DFT results

compound; symmetry; system; method; average volume per atom [Å³ per atom]
ordered CdSe0.5Te0.5; #115; [001] axis strained uniaxially by -0.75%; CHGNet 0.3.0 (machine-learned potential); 33.0